## reaction CH3OH* → CH2OH* + H* on Mo(110) with 1.1 toluene per nm² preadsorbed, surface cell area 1.75 nm²
r²SCAN+rVV10//rev-vdW-DF2 results
remark: the same calculation in rev-vdW-DF2 missed its lab check on clean surfaces' barriers
reaction barrier measured from the adsorbed reactant: 0.70 eV
Ea,rev (from separately adsorbed products): 1.24 eV

## decomposition of adsorbed CHCHCH to adsorbed C2H2 and adsorbed CH on the Pt(111) surface
rev-vdW-DF2 results
remark: this method missed its lab check
reaction barrier measured from the adsorbed reactant: 1.10 eV

## reaction Ti(N(CH3)2)3(Cp)* → Ti(cyclo[CCHCHCHCH])(N(CH3)2)3* + H* on Si/Ti-terminated C54-TiSi2(131) (axes a < b < c)
RPBE//rev-vdW-DF2 results
remark: an adsorbate's ring lies on the surface, and has nearly left its metal; the barrier may be too low, as DFT didn't follow the whole path; the reactant is unbound in this method, so this means little
reaction barrier measured from the adsorbed reactant: 0.19 eV

## reaction Al(EtCp)Cl2* → Al(EtCp)Cl* + Cl* on Al/Ru-terminated RuAl(110)
r²SCAN+rVV10//rev-vdW-DF2 results
remark: the same calculation in rev-vdW-DF2 missed its lab check; an adsorbate's ring lies on the surface, and has nearly left its metal; the slab's lower magnetic state isn't used
reaction barrier measured from the adsorbed reactant: 0.46 eV

## reaction Al(C2H5)3* → Al(C2H5)2* + C2H5* on Al/Ni-terminated NiAl(110) precovered with 2.4 dmap per nm², 1.64 nm² cell, dmap: 1-dimethylamino-2-propoxide
RPBE//rev-vdW-DF2 results
remark: it may split as it lands; the layer has a lower arrangement that the search missed; the saddle has no imaginary mode on a rigid slab; the reactant is unbound in this method, so this means little
reaction barrier measured from the adsorbed reactant: 1.44 eV

## the reaction Si2Cl6* → SiCl2SiCl3* + Cl* on Si-terminated NbSi2(10-12) precovered with 13.7 F per nm², 1.53 nm² cell
RPBE//rev-vdW-DF2 results
remark: the surface itself rearranges; may include a further rebuilding of the surface; the reactant is unbound in this method, so this means little
reaction barrier measured from the adsorbed reactant: 2.62 eV

## reaction Co(acac)2* → Co(CH3C(O)CHC(CH2)O)(acac)* + H* on Si-terminated CoSi2(111) precovered with 6.1 Co per nm², 1.49 nm² cell, acac: acetylacetonate
RPBE//rev-vdW-DF2 results
reaction barrier measured from the adsorbed reactant: 0.83 eV
TS energy vs. gas-phase reactant: 0.49 eV
transition-state energy relative to that on the clean surface, both referenced to the gas phase: -0.55 eV

## splitting of surface-bound CH3C(CH2)NCH into surface-bound CH2C(CH2)NCH and one hydrogen adatom on the nickel/silicon-terminated (010) face of NiSi (b the shortest axis, c the longest)
RPBE//rev-vdW-DF2 results
reaction barrier measured from the adsorbed reactant: 1.12 eV

## ZrI* decomposition into Zr* and I* on the Al-terminated (110) surface of D0₂₃-structured ZrAl3
RPBE//rev-vdW-DF2 results
reaction barrier measured from the adsorbed reactant: 1.00 eV

## reaction Rh(C2H4)2(acac)* → Rh(CH3C(O)CHC(CH2)O)(C2H4)2* + H* on Rh(211) precovered with 11.2 H per nm², 1.78 nm² cell, acac: acetylacetonate
r²SCAN+rVV10//rev-vdW-DF2 results
remark: the same calculation in rev-vdW-DF2 missed its lab check on clean surfaces' barriers; the slab's lower magnetic state isn't used
reaction barrier measured from the adsorbed reactant: 0.30 eV

## reaction Hf(NH3)Cp2Cl2* → Hf(NH2)Cp2Cl2* + H* on Hf/N-terminated HfN(100)
optB88-vdW//rev-vdW-DF2 results
remark: the same calculation in rev-vdW-DF2 missed its lab check; the barrier may be far too high, as the path may not begin at the reactant's lowest pose; only an estimate, as no saddle converged
reaction barrier measured from the adsorbed reactant: 0.56 eV

## the reaction Zn(C2H5)2* → Zn(C2H5)* + C2H5* on Ru(0001) precovered with 9.8 O per nm², 1.02 nm² cell
rev-vdW-DF2 results
remark: this method missed its lab check on clean surfaces' barriers; it may split as it lands
reaction barrier measured from the adsorbed reactant: 0.03 eV

## reaction Ir(C2H4)2(acac)* → Ir(C2H4)2* + acac* on Ir(111) precovered with 7.4 Si per nm², 1.61 nm² cell, acac: acetylacetonate
optB88-vdW//rev-vdW-DF2 results
remark: the same calculation in rev-vdW-DF2 missed its lab check on clean surfaces' barriers
reaction barrier measured from the adsorbed reactant: 0.31 eV
TS energy vs. gas-phase reactant: -2.89 eV

## reaction Mo(C6H6)* → Mo(cyclo[CCHCHCHCHCH])* + H* on Si-terminated Mo5Si3(110)
optB88-vdW//rev-vdW-DF2 results
remark: the same calculation in rev-vdW-DF2 missed its lab check
reaction barrier measured from the adsorbed reactant: 1.73 eV

## the reaction Al(C2H5)Cl2* → Al(C2H5)Cl* + Cl* on Al-terminated Ni2Al3(10-11)
r²SCAN+rVV10//rev-vdW-DF2 results
remark: the same calculation in rev-vdW-DF2 missed its lab check
reaction barrier measured from the adsorbed reactant: 0.44 eV
TS energy vs. gas-phase reactant: -2.08 eV

## the reaction CoH(PF3)4* → CoH(PF3)3* + PF3* on Co/Si-terminated CoSi(100) precovered with 14.1 Si per nm², 1.56 nm² cell
r²SCAN+rVV10//rev-vdW-DF2 results
remark: the same calculation in rev-vdW-DF2 missed its lab check on clean surfaces' barriers; the slab's lower magnetic state isn't used
reaction barrier measured from the adsorbed reactant: 1.44 eV
TS energy vs. gas-phase reactant: 0.74 eV

## CH3CH(CH2)CH3* → CH3C(CH2)CH3* + H* on Al/Cu-terminated θ-CuAl2(101)
RPBE//rev-vdW-DF2 results
reaction barrier measured from the adsorbed reactant: 1.19 eV

## cyclo[C(CH3)(SiI2)CHCHCHCH](ads) → MeCp(ads) + SiI2(ads) on ScSi(010), Sc/Si-terminated, axes c < a < b
RPBE//rev-vdW-DF2 results
remark: a pose with a barely broken bond is lower; the path may rise further; only an estimate, as no saddle converged; a reactant or product has no intact minimum; further bonds break past the saddle
reaction barrier measured from the adsorbed reactant: 0.63 eV

## the reaction SiH2I2* → SiHI2* + H* on Si-terminated PtSi(011) (axes b < a < c) precovered with 6.3 I per nm², 1.58 nm² cell
optB88-vdW//rev-vdW-DF2 results
remark: the same calculation in rev-vdW-DF2 missed its lab check on clean surfaces' barriers; the surface itself rearranges
reaction barrier measured from the adsorbed reactant: 2.03 eV
Ea,rev (from separately adsorbed products): 1.15 eV

## the reaction AlH(CH3)Cl* → AlH(CH3)* + Cl* on Al/Cu-terminated η2-CuAl(001) (axes b < c < a)
rev-vdW-DF2 results
remark: this method missed its lab check
reaction barrier measured from the adsorbed reactant: 0.43 eV
TS energy vs. gas-phase reactant: -1.63 eV

## reaction Ti(HN(CH3)2)(N(CH3)2)Cp(NH)* → Ti(N(CH3)2)Cp(NH)* + HN(CH3)2* on N/Ti-terminated TiN(100)
r²SCAN+rVV10//rev-vdW-DF2 results
remark: the same calculation in rev-vdW-DF2 missed its lab check
reaction barrier measured from the adsorbed reactant: 0.34 eV

## bond scission step Al(CH3)2Cl* → Al(CH3)2* + Cl* on the Al/Rh-terminated (110) facet of RhAl decorated with Al adatoms at 15.8 nm⁻², surface cell area 1.01 nm²
r²SCAN+rVV10//rev-vdW-DF2 results
remark: the same calculation in rev-vdW-DF2 missed its lab check on clean surfaces' barriers; the surface itself rearranges
reaction barrier measured from the adsorbed reactant: 0.30 eV
TS energy vs. gas-phase reactant: -1.01 eV
transition-state energy relative to that on the clean surface, both referenced to the gas phase: 0.82 eV

## surface reaction TaBr5_ad → TaBr4_ad + Br_ad on Si-terminated TaSi2(10-12) in the presence of 13.8 coadsorbed H per nm², surface cell area 1.53 nm²
r²SCAN+rVV10//rev-vdW-DF2 results
remark: the same calculation in rev-vdW-DF2 missed its lab check on clean surfaces' barriers; it may split as it lands
reaction barrier measured from the adsorbed reactant: 0.70 eV

## surface reaction CH2CHCO_ads → CHCHCO_ads + H_ads on single-crystal Ni(111)
rev-vdW-DF2 results
remark: this method missed its lab check
reaction barrier measured from the adsorbed reactant: 0.45 eV